crystal & system & theory & remark & result \\
\hline
aqueous-phase Si–N bond scission in the SiCN cluster model Si(CH$_3$)$_2$(NH$_2$)-NHSiH$_3$ by HO$_2$⁻ without O–O cleavage in the anion & 3 further explicit waters, etchant at 1 mol/L, associative path & r2SCAN-D4/SMD//B3LYP-D4 & this method missed its lab check; ωB97M-V's Si-N barriers are far below those from measured etch rates & overall free-energy barrier ΔG‡ (25 °C, largest climb from the reactants or any earlier minimum) 66.0 kJ mol⁻¹; decadic logarithm of the Eyring–Polanyi rate per bond in s⁻¹ at 25 °C with etchant at 1 mol dm⁻³ 1.2 \\
the aqueous cleavage of the Si-Si bond of Si(OH)3-SiH2CH3 (a cluster model of carbon-doped silicon) by HF2⁻ & 3 further explicit waters, etchant at 1 mol/L, an alternative to the lowest path found, associative path & r2SCAN-D4/SMD//B3LYP-D4 & this method missed its lab check & overall free-energy barrier ΔG‡ (25 °C, largest climb from the reactants or any earlier minimum) 82.0 kJ mol⁻¹ \\
reaction of water with Ge(OH)F$_2$-OSiH$_3$ (SiGe oxide cluster model) that breaks the Ge–O bond in aqueous solution & 3 further explicit waters, in pure water, an alternative to the lowest path found, associative path & ωB97M-V/C-PCM//B3LYP-D4 & this method missed its lab check; rough, as a constrained structure stands in for a saddle & overall free-energy barrier ΔG‡ (25 °C, largest climb from the reactants or any earlier minimum) 24.5 kJ mol⁻¹ \\
aqueous cleavage of the Si-O bond of Si(OH)3-OGe(OH)3 (a cluster model of SiGe's oxide) by HF with H3PO4 & 3 further explicit waters, etchant at 1 mol/L, its parts already together, associative path & ωB97M-V/SMD//B3LYP-D4 & this method missed its lab check & overall free-energy barrier ΔG‡ (25 °C, largest climb from the reactants or any earlier minimum) 59.5 kJ mol⁻¹; base-10 logarithm of the per-bond Eyring rate in s⁻¹ at 25 °C and a pre-associated etchant concentration of 1 mol L⁻¹ 2.4 \\
aqueous scission of the Si-Si bond in SiH(OH)-Si by water, assisted by H$_3$PO$_4$, on the edge of a 10-atom silicon cage terminated with H, a cluster model of Si (100) & 3 further explicit waters, etchant at 1 mol/L, an alternative to the lowest path found, direct path with no adduct & ωB97M-V/SMD//B3LYP-D4 & this method missed its lab check & overall free-energy barrier ΔG‡ (25 °C, largest climb from the reactants or any earlier minimum) 98.4 kJ mol⁻¹ \\
the aqueous oxidation of the Si-Si bond of Si(OH)3-Si(SiH3)2GeH3 (a cluster model of SiGe) by peracetic acid & 3 further explicit waters, etchant at 1 mol/L, multistep oxidation & PBE0-D3(BJ)/SMD//B3LYP-D4 & this method missed its lab check & overall free-energy barrier ΔG‡ (25 °C, largest climb from the reactants or any earlier minimum) 68.7 kJ mol⁻¹; decadic logarithm of the Eyring–Polanyi rate per bond in s⁻¹ at 25 °C with etchant at 1 mol dm⁻³ 0.7 \\
cleavage of the Si–Ge bond by aqueous OH⁻ in the Si(OH)$_3$-Ge(SiH$_3$)$_3$ cluster model of SiGe & 3 further explicit waters, etchant at 1 mol/L, associative path & LC-ωPBE-D3(BJ)/SMD//B3LYP-D4 & this method missed its lab check; ωB97M-V's barriers for Ge and SiGe are far above those from measured etch rates & overall free-energy barrier ΔG‡ (25 °C, largest climb from the reactants or any earlier minimum) 58.7 kJ mol⁻¹; decadic logarithm of the Eyring–Polanyi rate per bond in s⁻¹ at 25 °C with etchant at 1 mol dm⁻³ 2.5 \\
the aqueous cleavage of the Si-Si bond of SiF-Si at a corner of a ten-atom cage cut from silicon and capped with H, as on a (111) face (a cluster model of silicon) by NH2O⁻ & 3 further explicit waters, etchant at 1 mol/L, an alternative to the lowest path found, associative path & ωB97M-V/SMD//B3LYP-D4 & this method missed its lab check; rough, as a constrained structure stands in for a saddle & overall free-energy barrier ΔG‡ (25 °C, largest climb from the reactants or any earlier minimum) 52.0 kJ mol⁻¹ \\
reaction in water of the OH⁻ anion with the silicon nitride model compound SiF$_3$-N(SiH$_3$)$_2$ to break the Si–N bond & 6 further explicit waters, etchant at 1 mol/L, associative path & LC-ωPBE-D3(BJ)/SMD//B3LYP-D4 & this method missed its lab check; ωB97M-V's Si-N barriers are far below those from measured etch rates & overall free-energy barrier ΔG‡ (25 °C, largest climb from the reactants or any earlier minimum) 69.0 kJ mol⁻¹; decadic logarithm of the Eyring–Polanyi rate per bond in s⁻¹ at 25 °C with etchant at 1 mol dm⁻³ 0.7 \\
aqueous Ge-O scission with H$_2$O$_2$ as the etching species (no O-O cleavage, GeH(SiH$_3$)$_2$-OH cluster for SiGe) & 3 further explicit waters, etchant at 1 mol/L, an alternative to the lowest path found, associative path & r2SCAN-D4/SMD//B3LYP-D4 & this method missed its lab check & overall free-energy barrier ΔG‡ (25 °C, largest climb from the reactants or any earlier minimum) 75.9 kJ mol⁻¹ \\
cleavage of the W–O bond by aqueous HF$_2$⁻ in the WO$_2$(OH)-OWO$_2$OH cluster model of WO$_3$ & 2 further explicit waters, etchant at 1 mol/L, a path on which the metal first binds the new group & LC-ωPBE-D3(BJ)/SMD//B3LYP-D4 & this method missed its lab check; rough, as its top isn't a saddle; the metal has fewer neighbors than in many solids, so may react far more easily than its film; the metal may hold too few waters; ωB97M-V's barriers on metals are below measured ones; forms with a further bridge, which can be much lower, were left out & overall free-energy barrier ΔG‡ (25 °C, largest climb from the reactants or any earlier minimum) 36.9 kJ mol⁻¹; decadic logarithm of the Eyring–Polanyi rate per bond in s⁻¹ at 25 °C with etchant at 1 mol dm⁻³ 6.3 \\
Si–Ge oxidation by H$_2$O$_2$(aq) in SiGe modeled as the SiH$_2$(GeH$_3$)-GeH$_3$ cluster & 1 further explicit water, etchant at 1 mol/L, one-step oxidation & DLPNO-CCSD(T)/CBS//B3LYP-D4 plus ωB97M-V/SMD solvation & this method missed its lab check; ωB97M-V's barriers for Ge and SiGe are far above those from measured etch rates & overall free-energy barrier ΔG‡ (25 °C, largest climb from the reactants or any earlier minimum) 151.1 kJ mol⁻¹; decadic logarithm of the Eyring–Polanyi rate per bond in s⁻¹ at 25 °C with etchant at 1 mol dm⁻³ -13.7 \\
the aqueous cleavage of the Ge-Si bond of GeH(OH)2-SiH3 (a cluster model of SiGe) by acid hydrolysis with H3O⁺ & 3 further explicit waters, etchant at 1 mol/L, an alternative to the lowest path found, direct path with no adduct & LC-ωPBE-D3(BJ)/SMD//B3LYP-D4 & this method missed its lab check; probably too high, as the hydronium must stay beside the bond; ωB97M-V's barriers for Ge and SiGe are far above those from measured etch rates & overall free-energy barrier ΔG‡ (25 °C, largest climb from the reactants or any earlier minimum) 222.8 kJ mol⁻¹ \\
attack of aqueous F⁻, accompanied by NH$_4$⁺, on SiCN (modeled by the Si(CH$_3$)(NH$_2$)$_2$-NHSiH$_3$ cluster) with rupture of the Si–N bond & 3 further explicit waters, etchant at 1 mol/L, its parts already together, an alternative to the lowest path found, associative path & ωB97M-V/C-PCM//B3LYP-D4 & this method missed its lab check; ωB97M-V's Si-N barriers are far below those from measured etch rates & overall free-energy barrier ΔG‡ (25 °C, largest climb from the reactants or any earlier minimum) 78.5 kJ mol⁻¹ \\
aqueous cleavage of the Si-O bond of SiF3-OAl(OH)3⁻ (a cluster model of a silicate of Al) by water & 3 further explicit waters, in pure water, associative path & ωB97M-V/C-PCM//B3LYP-D4 & this method missed its lab check; the metal has fewer neighbors than in many solids, so may react far more easily than its film; the metal may hold too few waters; forms with a further bridge, which can be much lower, were left out & overall free-energy barrier ΔG‡ (25 °C, largest climb from the reactants or any earlier minimum) 48.2 kJ mol⁻¹; log10 of the per-bond transition state theory rate in s⁻¹ at 25 °C in pure H2O 4.3 \\
Si–Ge oxidation by H$_2$O$_2$(aq) in SiGe modeled as the Si(GeH$_3$)(OH)$_2$-GeH$_3$ cluster & 6 further explicit waters, etchant at 1 mol/L, multistep oxidation & r2SCAN-D4/SMD//B3LYP-D4 & this method missed its lab check; ωB97M-V's barriers for Ge and SiGe are far above those from measured etch rates & overall free-energy barrier ΔG‡ (25 °C, largest climb from the reactants or any earlier minimum) 54.3 kJ mol⁻¹; decadic logarithm of the Eyring–Polanyi rate per bond in s⁻¹ at 25 °C with etchant at 1 mol dm⁻³ 3.3 \\